Computed values

formula; case; method; shortest bond from adsorbate O to surface Mo [angstrom]
MeCHO adsorbed on bare Mo(110); associative (non-dissociative) adsorption at 0.89 nm⁻²; rev-vdW-DF2; 2.08